DFT results

wurtzite CoO(0001) with 5.7 bridging OH per nm² (a model of cobalt's native oxide), reaction Hf(NO3)4 → Hf(NO3)3* + NO3*, 1.40 nm² cell | r2SCAN+rVV10 (remark: this method missed its lab check on barriers; a lower path may exist) | apparent activation energy relative to the separated reactants -2.13 eV
a-HfO2 slab with 6.7 surface OH per nm², reaction O-H* + Hf(NMe2)4 → O-Hf(NMe2)3* + HNMe2 (Hf(NMe2)4 = tetrakis(dimethylamido)hafnium) at a full inhibitor layer of CF3C2H4SH (bound by CF3C2H4SH + OH* → C3H4SF3* + H2O; 3.3 per nm²), 1.19 nm² cell | optB88-vdW//r2SCAN+rVV10 (remark: not checked against measurements; an unconfirmed saddle; one patch of a glass that a learned potential made) | apparent activation energy relative to the separated reactants -0.54 eV | activation barrier from the adsorbed state 0.52 eV | transition-state energy difference between the inhibited and uninhibited surfaces (inhibited − uninhibited, each at its best site) 1.47 eV
bare ruthenium(0001), reaction RuO4 → RuO3* + O* at a full inhibitor layer of butyltrihydroxysilane (bound by Si(nBu)(OH)3 → SiC4H11O3* + ½ H2; 5.1 per nm²), less one molecule per cell,, 1.57 nm² cell | optB88-vdW//r2SCAN+rVV10 (remark: not checked against measurements; from a constrained structure, not a true saddle; the reference layer relaxed to a lower form; the top may be a constrained point on the way into the layer) | apparent activation energy relative to the separated reactants -0.29 eV | transition-state energy difference between the inhibited and uninhibited surfaces (inhibited − uninhibited, each at its best site) 4.27 eV
a-SiO2 slab with 4.1 surface OH per nm², reaction O-H* + Hf(NMe2)4 → O-Hf(NMe2)3* + HNMe2 (Hf(NMe2)4 = tetrakis(dimethylamido)hafnium) at a full inhibitor layer of (dimethylamino)dimethyl(octyl)silane (bound by SiMe2(nOct)(NMe2) + H* → SiC10H23* + C2H7N; 2.8 per nm²), less one molecule per cell,, 1.45 nm² cell | optB88-vdW//r2SCAN+rVV10 (remark: not checked against measurements; one patch of a glass that a learned potential made; the reference layer relaxed to a lower form; the slab has a lower form) | apparent activation energy relative to the separated reactants -0.49 eV | activation barrier from the adsorbed state 0.66 eV | ΔE, separated reactants → adsorbed products -1.57 eV | net reaction energy with reactants and products at infinite separation -1.03 eV
bare tungsten(110), reaction Al(iBu)3 → Al(iBu)2* + iBu* (Al(iBu)3 = triisobutylaluminium) at a full inhibitor layer of aniline (bound by aniline → C6H6N* + ½ H2; 2.7 per nm²), 1.48 nm² cell | r2SCAN+rVV10 (remark: not checked against measurements; an unconfirmed saddle) | apparent activation energy relative to the separated reactants 1.53 eV | activation barrier from the adsorbed state 2.99 eV | transition-state energy difference between the inhibited and uninhibited surfaces (inhibited − uninhibited, each at its best site) 4.56 eV
clean TiN (100) facet, reaction Mo(cht)(CO)3 → Mo(cht)(CO)2* + CO* (and then CO leaves to the gas; Mo(cht)(CO)3 = tricarbonyl(cycloheptatriene)molybdenum) at a full inhibitor layer of ethanol (bound by EtOH → C2H5O* + ½ H2; 6.7 per nm²), less one molecule per cell,, 1.78 nm² cell | r2SCAN+rVV10 (remark: not checked against measurements; from a constrained structure, not a true saddle) | apparent activation energy relative to the separated reactants 1.03 eV | activation barrier from the adsorbed state 1.71 eV | transition-state energy difference between the inhibited and uninhibited surfaces (inhibited − uninhibited, each at its best site) 2.09 eV
bare copper(110), reaction Hf(NMe2)4 → C8H23HfN4* + H* (by C-H scission; Hf(NMe2)4 = tetrakis(dimethylamido)hafnium) at a full inhibitor layer of aniline (bound by aniline → C6H6N* + ½ H2; 3.7 per nm²), 1.08 nm² cell | optB88-vdW//r2SCAN+rVV10 (remark: not checked against measurements) | apparent activation energy relative to the separated reactants 0.25 eV | activation barrier from the adsorbed state 1.27 eV | ΔE, separated reactants → adsorbed products -0.19 eV
bare cobalt(0001), reaction Ru(tmm)(CO)3 → Ru(tmm)(CO)2* + CO* (Ru(tmm)(CO)3 = tricarbonyl(trimethylenemethane)ruthenium) at a full inhibitor layer of butanal (bound by butanal → C4H7O* + ½ H2; 6.1 per nm²), less one molecule per cell,, 1.47 nm² cell | rev-vdW-DF2//r2SCAN+rVV10 (remark: not checked against measurements; from a constrained structure, not a true saddle; the inhibitors move aside, over an unknown barrier; the reference layer relaxed to a lower form; the top may be a constrained point on the way into the layer) | apparent activation energy relative to the separated reactants 2.41 eV | transition-state energy difference between the inhibited and uninhibited surfaces (inhibited − uninhibited, each at its best site) 4.82 eV
β-Si3N4(0001) (surface groups per nm²: 6.0 Si-H, 6.0 NH), reaction MoF6 → MoF5* + F* (opening one of the surface's Si-N bonds), 1.50 nm² cell | optB88-vdW//r2SCAN+rVV10 (remark: r2SCAN+rVV10 missed its lab check on barriers; the path was followed in a higher electronic state) | apparent activation energy relative to the separated reactants 1.39 eV
silicon (100)-(2×1) surface in which every dimer carries one OH group and one hydrogen atom (OH always on the same side of the row), reaction Si-H* + MoCl5 → Si-Cl* + MoHCl4 at a full inhibitor layer of (dimethylamino)trimethylsilane (bound by SiMe3(NMe2) + H* → SiC3H9* + C2H7N; 3.4 per nm²), less one molecule per cell,, 1.18 nm² cell | optB88-vdW//r2SCAN+rVV10 (remark: not checked against measurements; an unconfirmed saddle) | apparent activation energy relative to the separated reactants 0.21 eV | transition-state energy difference between the inhibited and uninhibited surfaces (inhibited − uninhibited, each at its best site) 0.63 eV
bare molybdenum(110), reaction MoF6 → MoF4* + F* + F* at a full inhibitor layer of ethanol (bound by EtOH → C2H5O* + ½ H2; 5.9 per nm²), less one molecule per cell,, 1.54 nm² cell | r2SCAN+rVV10 (remark: not checked against measurements; the inhibitors move aside, over an unknown barrier; the reference layer relaxed to a lower form) | apparent activation energy relative to the separated reactants -3.33 eV | activation barrier from the adsorbed state 0.81 eV | ΔE, separated reactants → adsorbed products -4.37 eV
bare WC(0001) with an outermost W layer, reaction HfCl4 → HfCl3* + Cl* at a full inhibitor layer of (dimethylamino)trimethylsilane (bound by SiMe3(NMe2) → SiC4H12N* + CH3*; 1.1 per nm²), 0.88 nm² cell | optB88-vdW//r2SCAN+rVV10 (remark: not checked against measurements) | apparent activation energy relative to the separated reactants -1.72 eV | activation barrier from the adsorbed state 0.12 eV | ΔE, separated reactants → adsorbed products -1.71 eV
Si0.5Ge0.5(100)-(2×1):H (1 H per dimer atom), reaction Si-H* + MoOCl4 → Si-Cl* + MoHOCl3, 1.22 nm² cell | HSE06-D3(BJ)//r2SCAN+rVV10 with a ωB97M-V cluster correction (remark: r2SCAN+rVV10 missed its lab check on barriers; a higher saddle may lie on the way; a lower path may exist; one random arrangement of the alloy) | apparent activation energy relative to the separated reactants -0.32 eV
amorphous MoO3 with 4.1 OH per nm² (a model of molybdenum's native oxide), reaction O-H* + Ru(EtCp)2 → O-Ru(EtCp)* + EtCpH (Ru(EtCp)2 = bis(ethylcyclopentadienyl)ruthenium) at a full inhibitor layer of 3-hexyne (bound by hexyne + H* → C6H11*; 2.7 per nm²), 1.46 nm² cell | r2SCAN+rVV10 (remark: not checked against measurements; a higher saddle may lie on the way; a lower path may exist; from a constrained structure, not a true saddle; one patch of a glass that a learned potential made) | apparent activation energy relative to the separated reactants 1.67 eV | activation barrier from the adsorbed state 2.35 eV | transition-state energy difference between the inhibited and uninhibited surfaces (inhibited − uninhibited, each at its best site) 1.80 eV
(0001) facet of wurtzite-type ZnO bearing 5.6 bridging hydroxyl (OH) groups per square nanometer, reaction O-H* + MoF6 → O-MoF5* + HF (with that O pulled off the surface in the product's settled form), 1.08 nm² cell | rev-vdW-DF2//r2SCAN+rVV10 (remark: r2SCAN+rVV10 missed its lab check on barriers; the polar slab has an unscreened field; the saddle may be that of another motion) | apparent activation energy relative to the separated reactants -1.83 eV | largest step barrier relative to a minimum on the path 1.25 eV
bare W2N(001) isostructural with tetragonal β-Mo2N, reaction Ru(EtCp)2 → C14H17Ru* + H* (by C-H scission, on the surface's metal atoms; Ru(EtCp)2 = bis(ethylcyclopentadienyl)ruthenium) at a full inhibitor layer of (dimethylamino)trimethylsilane (bound by SiMe3(NMe2) → SiC5H14N* + ½ H2; 2.0 per nm²), less one molecule per cell,, 1.46 nm² cell | r2SCAN+rVV10 (remark: not checked against measurements; an unconfirmed saddle; its electronic state is in doubt; the slab has a lower form) | apparent activation energy relative to the separated reactants -0.59 eV | activation barrier from the adsorbed state 0.54 eV | transition-state energy difference between the inhibited and uninhibited surfaces (inhibited − uninhibited, each at its best site) 3.63 eV